Relaxed structures from a DFT study of P on N's site next to interstitial H in GaN (P63mc)

They can include metastable forms and reference structures, such as a clean host or a free molecule. Learned potentials proposed many of the starting structures, and made any amorphous part.

A periodic cell (Ga78HN77P, charge -1), relaxed in HSE06:
157
Lattice="11.1438 -2.7574 5.1846 -1.592 -8.2721 10.3692 6.3679 -5.5148 -10.3692" pbc="T T T"
N 7.956 -6.435 -8.412
Ga 6.356 -7.356 -7.791
N 6.361 -7.353 -5.843
N 9.565 -7.357 -5.844
N 12.738 -7.347 -5.806
N 4.761 -4.602 -5.842
Ga 6.369 -9.187 -5.183
Ga 9.553 -9.184 -5.176
Ga 7.962 -6.454 -5.24
Ga 4.778 -6.433 -5.19
Ga 11.142 -6.432 -5.191
N 7.966 -6.467 -3.305
N 6.338 -3.658 -3.304
N 6.375 -9.178 -3.227
N 9.552 -9.198 -3.226
N 12.735 -9.193 -3.225
N 15.909 -9.196 -3.24
N 4.786 -6.43 -3.23
N 11.136 -6.447 -3.248
N 3.189 -3.683 -3.231
Ga 7.975 -4.586 -2.833
Ga 4.778 -10.079 -2.574
Ga 7.956 -10.113 -2.594
Ga 11.146 -10.114 -2.592
Ga 14.326 -10.119 -2.591
Ga 9.547 -7.355 -2.595
Ga 12.728 -7.353 -2.587
Ga 15.904 -7.36 -2.605
Ga 6.383 -7.343 -2.595
Ga 4.783 -4.591 -2.597
N 11.253 -4.671 -0.706
N 6.358 -12.868 -0.63
N 4.757 -10.114 -0.62
N 7.952 -10.118 -0.637
N 11.162 -10.131 -0.641
N 14.337 -10.121 -0.636
N 6.343 -7.405 -0.638
N 9.578 -7.433 -0.641
N 12.746 -7.375 -0.636
N 3.188 -7.348 -0.641
N 4.712 -4.589 -0.638
P 8.054 -4.539 -0.616
N 3.18 -1.839 -0.616
Ga 4.765 -11.952 0.003
Ga 11.15 -11.957 -0.005
Ga 14.34 -11.964 -0.001
Ga 7.944 -11.947 -0.003
Ga 6.347 -9.223 0.003
Ga 9.573 -9.241 -0.002
Ga 12.748 -9.202 -0.002
Ga 4.783 -6.428 0.004
Ga 11.144 -6.448 -0.014
Ga 14.321 -6.423 -0.004
Ga 3.137 -3.679 0.005
Ga 1.585 -0.919 0.002
Ga 7.968 -6.632 0.081
Ga 6.196 -3.571 0.083
N 11.149 -11.951 1.947
N 1.607 -6.422 1.934
N 9.549 -14.699 1.954
N 4.767 -11.951 1.957
N 7.957 -11.946 1.951
N 14.327 -11.935 1.956
N 3.175 -9.186 1.954
N 6.359 -9.199 1.953
N 9.561 -9.201 1.951
N 12.739 -9.189 1.953
N 7.951 -6.49 2.019
N 4.778 -6.433 1.96
N 11.139 -6.43 1.951
N 3.169 -3.679 1.957
N 6.314 -3.657 2.022
N 9.54 -3.683 2.096
Ga 6.363 -12.867 2.581
Ga 9.557 -12.864 2.577
Ga 12.744 -12.87 2.584
Ga 4.764 -10.11 2.581
Ga 7.96 -10.103 2.578
Ga 11.153 -10.115 2.587
Ga 14.333 -10.102 2.59
Ga 6.349 -7.372 2.622
Ga 9.568 -7.364 2.613
Ga 3.182 -7.35 2.592
Ga 12.733 -7.346 2.581
Ga 1.583 -4.595 2.599
Ga 4.747 -4.601 2.625
Ga 7.938 -4.609 2.584
Ga 11.161 -4.592 2.623
Ga 3.186 -1.84 2.58
Ga 6.369 -1.819 2.617
N 6.369 -12.864 4.533
N 9.568 -12.872 4.52
N 12.738 -12.866 4.538
N 4.776 -10.1 4.525
N 7.963 -10.092 4.52
N 11.149 -10.11 4.536
N 12.709 -7.353 4.536
N 3.204 -7.348 4.546
N 1.603 -4.576 4.55
N 14.315 -15.618 4.578
N 1.609 -10.099 4.557
N 6.361 -7.359 4.565
N 9.551 -7.355 4.558
N 4.769 -4.6 4.571
N 7.939 -4.61 4.557
N 11.144 -4.605 4.578
Ga 4.752 -11.937 5.13
Ga 7.985 -11.933 5.12
Ga 12.73 -14.695 5.2
Ga 11.15 -11.947 5.174
Ga 14.319 -11.941 5.188
Ga 3.187 -9.187 5.186
Ga 6.364 -9.198 5.18
Ga 9.557 -9.192 5.18
Ga 12.739 -9.187 5.173
Ga 1.617 -6.417 5.176
Ga 4.78 -6.437 5.202
Ga 7.956 -6.441 5.192
Ga 11.132 -6.439 5.199
Ga 6.365 -3.677 5.19
Ga 9.536 -3.684 5.168
N 8.006 -11.924 7.042
N 12.725 -14.697 7.149
N 11.153 -11.944 7.116
N 3.195 -9.188 7.14
N 6.361 -9.195 7.122
N 9.563 -9.189 7.12
N 1.59 -6.433 7.135
N 4.777 -6.438 7.15
N 7.96 -6.445 7.148
N 11.138 -6.44 7.146
Ga 9.558 -12.873 7.753
Ga 12.726 -12.858 7.795
Ga 1.62 -10.123 7.797
Ga 4.779 -10.114 7.774
Ga 7.963 -10.107 7.755
Ga 11.159 -10.104 7.755
Ga -0.01 -7.358 7.776
Ga 3.178 -7.352 7.776
Ga 6.369 -7.364 7.783
Ga 9.551 -7.367 7.796
N 11.22 -10.069 9.678
N 4.723 -10.048 9.73
N 7.953 -9.986 9.665
N 3.169 -7.328 9.73
N 6.365 -7.345 9.733
N 9.571 -7.35 9.744
Ga 11.138 -11.907 10.394
Ga 3.155 -9.152 10.373
Ga 6.363 -9.192 10.358
Ga 9.587 -9.222 10.394
Ga 8.31 -11.751 10.508
H 9.626 -10.99 11.114
N 6.37 -9.195 12.323
N 11.198 -11.974 12.378
N 9.556 -9.131 12.377
Ga 7.972 -10.097 12.993

A periodic cell (Ga78HN77P, charge +1), relaxed in HSE06:
157
Lattice="11.1438 -2.7574 5.1846 -1.592 -8.2721 10.3692 6.3679 -5.5148 -10.3692" pbc="T T T"
N 7.96 -6.426 -8.423
Ga 6.365 -7.34 -7.784
N 9.546 -7.353 -5.826
N 12.727 -7.354 -5.829
N 6.371 -7.336 -5.84
N 4.77 -4.604 -5.8
Ga 6.395 -9.173 -5.236
Ga 9.556 -9.187 -5.185
Ga 4.782 -6.443 -5.17
Ga 7.96 -6.436 -5.175
Ga 11.134 -6.437 -5.19
N 6.407 -9.178 -3.297
N 9.561 -9.188 -3.232
N 12.74 -9.186 -3.238
N 15.918 -9.179 -3.243
N 4.781 -6.456 -3.215
N 7.963 -6.438 -3.226
N 11.145 -6.435 -3.237
N 3.19 -3.697 -3.219
N 6.361 -3.682 -3.225
Ga 4.778 -10.102 -2.854
Ga 7.97 -10.099 -2.595
Ga 11.152 -10.105 -2.592
Ga 14.325 -10.105 -2.598
Ga 6.379 -7.363 -2.584
Ga 9.556 -7.353 -2.591
Ga 12.731 -7.353 -2.597
Ga 15.871 -7.368 -2.552
Ga 4.781 -4.614 -2.583
Ga 7.953 -4.599 -2.596
N 6.471 -12.994 -0.719
N 14.341 -10.098 -0.653
Ga 4.776 -12.285 -0.564
P 4.779 -10.105 -0.596
N 8.046 -10.108 -0.635
N 11.182 -10.112 -0.64
N 9.567 -7.35 -0.636
N 12.744 -7.353 -0.643
N 3.146 -7.307 -0.626
N 6.413 -7.312 -0.625
N 4.786 -4.617 -0.632
N 7.963 -4.58 -0.648
N 11.147 -4.604 -0.65
N 3.209 -1.878 -0.641
Ga 14.305 -11.936 -0.052
Ga 7.974 -11.943 -0.002
Ga 11.146 -11.947 -0.001
Ga 9.621 -9.186 0.007
Ga 12.757 -9.188 0.003
Ga 4.782 -6.45 0.015
Ga 7.994 -6.396 0.004
Ga 11.156 -6.437 -0.002
Ga 14.326 -6.444 0.02
Ga 3.199 -3.702 -0.001
Ga 6.367 -3.68 -0.002
Ga 9.556 -3.688 -0.03
Ga 1.625 -1.003 0.001
Ga 6.604 -9.079 0.121
H 4.764 -11.594 1.231
N 7.95 -11.94 1.949
N 14.292 -11.937 1.888
N 3.186 -3.675 1.95
N 9.546 -3.717 1.919
N 9.542 -14.704 1.95
N 11.135 -11.946 1.953
N 3.138 -9.151 2.04
N 6.411 -9.156 2.047
N 9.561 -9.192 1.962
N 12.74 -9.194 1.957
N 1.581 -6.419 1.955
N 4.777 -6.435 1.97
N 7.969 -6.433 1.957
N 11.147 -6.444 1.952
N 6.368 -3.676 1.953
N 4.77 -11.907 2.196
Ga 6.408 -12.882 2.63
Ga 9.548 -12.868 2.586
Ga 12.728 -12.86 2.583
Ga 7.987 -10.113 2.638
Ga 11.151 -10.11 2.598
Ga 14.325 -10.119 2.598
Ga 9.556 -7.355 2.597
Ga 12.736 -7.359 2.595
Ga 3.17 -7.307 2.629
Ga 6.381 -7.313 2.636
Ga 1.592 -4.582 2.58
Ga 4.775 -4.59 2.594
Ga 7.952 -4.604 2.589
Ga 11.143 -4.611 2.578
Ga 3.184 -1.842 2.593
Ga 6.352 -1.838 2.587
Ga 4.773 -9.99 2.692
N 14.222 -15.745 4.459
N 9.513 -12.872 4.539
N 12.653 -12.865 4.544
N 12.726 -7.334 4.547
N 1.605 -4.59 4.525
N 4.773 -4.592 4.545
N 7.933 -4.628 4.541
N 11.139 -4.6 4.537
N 6.36 -12.869 4.566
N 1.596 -10.124 4.566
N 4.77 -10.083 4.61
N 7.96 -10.114 4.578
N 11.133 -10.107 4.553
N 9.546 -7.355 4.552
N 3.186 -7.339 4.57
N 6.36 -7.347 4.578
Ga 12.717 -14.701 5.177
Ga 7.944 -11.951 5.203
Ga 4.767 -11.944 5.195
Ga 11.077 -11.947 5.186
Ga 3.168 -9.175 5.212
Ga 6.373 -9.182 5.213
Ga 9.548 -9.188 5.198
Ga 12.705 -9.152 5.188
Ga 1.599 -6.416 5.171
Ga 4.774 -6.421 5.201
Ga 7.953 -6.447 5.199
Ga 11.134 -6.437 5.184
Ga 9.517 -3.751 5.182
Ga 6.36 -3.677 5.179
Ga 14.094 -11.834 5.298
N 12.738 -14.7 7.129
N 7.955 -11.951 7.147
N 11.133 -11.951 7.14
N 1.614 -6.419 7.124
N 4.777 -6.427 7.147
N 7.963 -6.431 7.149
N 11.139 -6.421 7.138
N 3.176 -9.187 7.157
N 6.366 -9.191 7.155
N 9.551 -9.19 7.15
Ga 0.071 -7.407 7.664
Ga 9.544 -12.874 7.772
Ga 12.71 -12.873 7.812
Ga 1.603 -10.136 7.779
Ga 4.771 -10.115 7.777
Ga 7.956 -10.113 7.773
Ga 11.145 -10.112 7.772
Ga 6.364 -7.35 7.77
Ga 9.554 -7.351 7.777
Ga 3.196 -7.35 7.785
N 4.771 -10.117 9.727
N 7.953 -10.115 9.726
N 11.161 -10.122 9.727
N 3.188 -7.355 9.736
N 6.357 -7.355 9.714
N 9.557 -7.356 9.739
Ga 11.144 -11.97 10.35
Ga 6.354 -9.186 10.34
Ga 9.556 -9.219 10.317
Ga 3.187 -9.197 10.366
N 11.153 -11.995 12.296
N 9.554 -9.258 12.29
N 6.341 -9.18 12.297
Ga 7.889 -10.16 12.841

A periodic cell (Ga78HN77P, charge -1), relaxed in HSE06:
157
Lattice="11.1438 -2.7574 5.1846 -1.592 -8.2721 10.3692 6.3679 -5.5148 -10.3692" pbc="T T T"
N 8.004 -6.495 -8.422
Ga 6.366 -7.334 -7.783
N 9.557 -7.354 -5.829
N 12.736 -7.359 -5.825
N 6.367 -7.342 -5.83
N 4.724 -4.629 -5.732
Ga 6.371 -9.184 -5.213
Ga 7.963 -6.457 -5.154
Ga 11.148 -6.442 -5.179
Ga 4.772 -6.466 -5.143
N 6.384 -9.186 -3.276
N 9.571 -9.179 -3.263
N 15.866 -9.258 -3.233
N 12.723 -9.2 -3.229
N 4.779 -6.456 -3.201
N 7.945 -6.449 -3.209
N 11.109 -6.434 -3.229
N 14.239 -6.444 -3.228
N 3.178 -3.677 -3.202
N 6.361 -3.68 -3.244
Ga 4.778 -10.08 -2.673
Ga 14.293 -10.155 -2.59
Ga 7.979 -10.099 -2.634
Ga 11.133 -10.114 -2.588
Ga 6.367 -7.383 -2.551
Ga 9.536 -7.359 -2.582
Ga 12.675 -7.36 -2.584
Ga 4.779 -4.607 -2.594
Ga 7.951 -4.601 -2.6
Ga 15.703 -7.476 -2.48
N 6.391 -12.945 -0.767
N 4.727 -10.053 -0.766
N 8.06 -10.055 -0.732
N 11.166 -10.108 -0.636
N 14.324 -10.115 -0.639
N 6.371 -7.405 -0.609
N 12.724 -7.352 -0.628
N 3.174 -7.342 -0.635
N 9.561 -7.335 -0.632
N 4.783 -4.612 -0.64
N 7.953 -4.604 -0.646
N 11.146 -4.596 -0.648
N 3.191 -1.852 -0.633
Ga 4.813 -11.929 -0.267
Ga 14.306 -11.953 -0.021
Ga 7.841 -11.862 0.041
Ga 11.117 -11.948 0.003
Ga 6.388 -9.341 0.043
Ga 3.19 -9.187 -0.013
Ga 9.577 -9.177 -0.01
Ga 12.741 -9.192 0.009
Ga 4.794 -6.46 -0.001
Ga 7.945 -6.453 0
Ga 11.139 -6.426 0.009
Ga 14.302 -6.428 0.04
Ga 3.195 -3.687 -0.007
Ga 6.366 -3.679 -0.007
Ga 9.547 -3.688 -0.021
Ga 1.597 -0.922 -0.014
H 6.427 -11 0.69
N 14.318 -11.935 1.916
N 3.154 -9.119 1.949
N 1.572 -6.408 1.948
N 3.198 -3.697 1.946
N 6.38 -3.677 1.949
N 9.562 -3.682 1.925
N 9.574 -14.72 1.959
P 4.745 -11.965 1.95
N 8.086 -11.977 2.021
N 11.186 -11.946 1.958
N 9.553 -9.193 1.954
N 12.736 -9.185 1.962
N 6.409 -9.074 2.022
N 4.778 -6.417 1.956
N 7.983 -6.402 1.956
N 11.144 -6.433 1.962
Ga 9.633 -12.886 2.618
Ga 12.761 -12.87 2.59
Ga 7.949 -10.12 2.603
Ga 11.142 -10.111 2.592
Ga 14.321 -10.114 2.601
Ga 9.55 -7.356 2.591
Ga 12.729 -7.352 2.604
Ga 3.166 -7.302 2.586
Ga 6.393 -7.28 2.617
Ga 1.586 -4.577 2.577
Ga 4.789 -4.594 2.587
Ga 7.977 -4.58 2.589
Ga 11.146 -4.591 2.588
Ga 3.217 -1.873 2.586
Ga 6.382 -1.845 2.59
Ga 6.575 -12.971 2.677
Ga 4.789 -9.878 2.677
N 14.293 -15.644 4.462
N 12.74 -12.875 4.55
N 1.603 -10.116 4.547
N 11.144 -10.113 4.55
N 9.549 -7.354 4.549
N 3.184 -7.342 4.539
N 1.597 -4.584 4.525
N 4.783 -4.596 4.539
N 7.962 -4.593 4.544
N 11.137 -4.596 4.545
N 6.406 -12.893 4.617
N 9.578 -12.876 4.576
N 4.771 -10.064 4.617
N 7.96 -10.111 4.567
N 6.368 -7.329 4.574
N 12.73 -7.348 4.554
Ga 12.747 -14.718 5.181
Ga 4.771 -11.951 5.153
Ga 11.161 -11.952 5.196
Ga 7.986 -11.947 5.21
Ga 3.168 -9.169 5.216
Ga 6.381 -9.172 5.209
Ga 9.552 -9.192 5.184
Ga 12.732 -9.186 5.182
Ga 1.595 -6.421 5.16
Ga 4.769 -6.427 5.196
Ga 7.963 -6.425 5.191
Ga 11.138 -6.427 5.184
Ga 3.196 -3.673 5.169
Ga 6.371 -3.678 5.184
Ga 9.55 -3.659 5.178
N 11.15 -11.949 7.148
N 9.549 -9.193 7.139
N 7.94 -6.463 7.141
N 1.601 -6.425 7.096
N 4.758 -6.436 7.147
N 11.134 -6.423 7.136
N 7.963 -11.948 7.158
N 3.169 -9.179 7.161
N 6.363 -9.197 7.156
Ga 0.023 -7.374 7.696
Ga 9.554 -12.871 7.773
Ga 12.751 -12.873 7.776
Ga 1.587 -10.11 7.79
Ga 4.762 -10.116 7.771
Ga 7.957 -10.11 7.78
Ga 11.143 -10.109 7.769
Ga 6.344 -7.363 7.778
Ga 9.549 -7.353 7.768
Ga 3.16 -7.338 7.812
N 4.762 -10.112 9.725
N 7.953 -10.112 9.728
N 11.146 -10.11 9.719
N 6.348 -7.354 9.723
N 9.546 -7.35 9.718
N 3.144 -7.328 9.757
Ga 11.146 -11.956 10.343
Ga 9.549 -9.192 10.346
Ga 3.173 -9.167 10.37
Ga 6.352 -9.19 10.351
N 11.146 -11.976 12.283
N 6.363 -9.185 12.299
N 9.554 -9.19 12.291
Ga 7.948 -10.117 12.903

A periodic cell (Ga78HN77P, net moment 1 μB), relaxed in HSE06:
157
Lattice="11.1438 -2.7574 5.1846 -1.592 -8.2721 10.3692 6.3679 -5.5148 -10.3692" pbc="T T T"
N 7.959 -6.433 -8.413
Ga 6.358 -7.353 -7.794
N 9.568 -7.36 -5.843
N 6.362 -7.349 -5.847
N 12.735 -7.344 -5.805
N 4.765 -4.604 -5.846
Ga 6.378 -9.175 -5.187
Ga 9.554 -9.188 -5.178
Ga 7.965 -6.456 -5.245
Ga 4.779 -6.432 -5.191
Ga 11.14 -6.43 -5.184
N 7.964 -6.474 -3.31
N 6.332 -3.655 -3.31
N 6.373 -9.187 -3.234
N 9.555 -9.196 -3.228
N 12.736 -9.19 -3.231
N 15.911 -9.196 -3.243
N 4.784 -6.429 -3.232
N 11.137 -6.434 -3.232
N 3.182 -3.677 -3.236
Ga 7.968 -4.591 -2.864
Ga 4.779 -10.087 -2.588
Ga 7.962 -10.107 -2.594
Ga 11.149 -10.114 -2.595
Ga 14.325 -10.113 -2.594
Ga 9.546 -7.355 -2.596
Ga 12.73 -7.352 -2.591
Ga 15.908 -7.361 -2.609
Ga 6.379 -7.347 -2.598
Ga 4.779 -4.589 -2.6
N 11.24 -4.616 -0.664
N 6.362 -12.867 -0.631
N 4.758 -10.128 -0.638
N 7.957 -10.115 -0.638
N 11.167 -10.133 -0.644
N 14.333 -10.11 -0.64
N 6.337 -7.414 -0.642
N 9.585 -7.426 -0.64
N 12.739 -7.358 -0.638
N 3.186 -7.35 -0.641
N 4.703 -4.588 -0.641
P 7.99 -4.578 -0.645
N 3.174 -1.834 -0.632
Ga 4.766 -11.956 0.006
Ga 11.155 -11.959 -0.006
Ga 7.952 -11.943 0.001
Ga 14.331 -11.945 -0.003
Ga 6.345 -9.231 -0.002
Ga 9.579 -9.242 -0.002
Ga 12.743 -9.194 -0.003
Ga 4.78 -6.429 0.002
Ga 11.143 -6.439 -0.003
Ga 14.329 -6.435 -0.007
Ga 3.13 -3.676 0
Ga 1.586 -0.916 0.006
Ga 7.963 -6.661 0.086
Ga 6.171 -3.561 0.087
N 9.548 -14.699 1.949
N 11.151 -11.951 1.946
N 3.184 -9.187 1.946
N 6.363 -9.199 1.948
N 1.599 -6.428 1.946
N 4.77 -11.951 1.956
N 7.96 -11.945 1.953
N 14.33 -11.942 1.952
N 9.563 -9.201 1.951
N 12.74 -9.191 1.951
N 7.954 -6.488 2.017
N 4.778 -6.432 1.958
N 11.139 -6.432 1.955
N 3.17 -3.678 1.953
N 6.318 -3.654 2.019
N 9.567 -3.669 2.053
Ga 6.367 -12.866 2.582
Ga 9.558 -12.864 2.579
Ga 12.741 -12.866 2.588
Ga 4.771 -10.109 2.58
Ga 7.962 -10.102 2.579
Ga 11.153 -10.117 2.59
Ga 14.334 -10.103 2.59
Ga 3.184 -7.351 2.589
Ga 6.348 -7.373 2.621
Ga 9.567 -7.37 2.617
Ga 12.734 -7.353 2.584
Ga 1.585 -4.595 2.597
Ga 4.747 -4.602 2.622
Ga 7.939 -4.608 2.57
Ga 11.164 -4.608 2.63
Ga 3.187 -1.84 2.58
Ga 6.362 -1.816 2.62
N 6.372 -12.863 4.536
N 9.569 -12.872 4.524
N 12.739 -12.866 4.541
N 1.632 -10.112 4.542
N 4.785 -10.097 4.524
N 7.967 -10.092 4.524
N 11.147 -10.112 4.542
N 12.706 -7.357 4.537
N 3.192 -7.349 4.544
N 1.597 -4.585 4.548
N 7.948 -4.603 4.537
N 14.317 -15.621 4.571
N 6.359 -7.36 4.565
N 9.551 -7.356 4.561
N 4.77 -4.601 4.567
N 11.145 -4.602 4.571
Ga 4.752 -11.936 5.124
Ga 7.989 -11.931 5.121
Ga 12.73 -14.696 5.196
Ga 11.15 -11.948 5.178
Ga 14.324 -11.944 5.18
Ga 3.204 -9.185 5.183
Ga 6.373 -9.198 5.185
Ga 9.559 -9.192 5.185
Ga 12.737 -9.191 5.178
Ga 1.609 -6.422 5.182
Ga 4.776 -6.437 5.198
Ga 7.954 -6.436 5.183
Ga 11.133 -6.44 5.196
Ga 6.366 -3.676 5.183
Ga 9.537 -3.684 5.173
N 12.728 -14.701 7.143
N 8.005 -11.924 7.052
N 11.155 -11.945 7.129
N 3.19 -9.186 7.137
N 6.369 -9.2 7.137
N 9.561 -9.186 7.133
N 1.595 -6.43 7.137
N 4.779 -6.439 7.147
N 7.957 -6.436 7.139
N 11.142 -6.436 7.141
Ga 9.557 -12.863 7.76
Ga 12.741 -12.864 7.775
Ga 1.614 -10.118 7.784
Ga 4.777 -10.115 7.773
Ga 7.969 -10.112 7.762
Ga 11.153 -10.107 7.764
Ga 6.371 -7.361 7.779
Ga 9.551 -7.35 7.775
Ga 0.012 -7.344 7.79
Ga 3.185 -7.35 7.777
N 11.178 -10.092 9.714
N 4.732 -10.046 9.729
N 7.993 -10.024 9.707
N 6.376 -7.356 9.731
N 3.173 -7.327 9.728
N 9.568 -7.321 9.727
Ga 11.204 -11.942 10.361
Ga 6.367 -9.195 10.368
Ga 3.155 -9.148 10.369
Ga 9.588 -9.146 10.361
Ga 8.206 -11.811 10.465
H 9.619 -10.995 11.316
N 11.167 -11.953 12.342
N 6.369 -9.195 12.327
N 9.559 -9.169 12.341
Ga 7.959 -10.088 13
